Computed values

Compound  Space group  Method  Remark  Magnetic moment [Bohr magnetons per atom]
tetragonal Cr7Ir  P4/mmm  r²SCAN  doubtful  0.38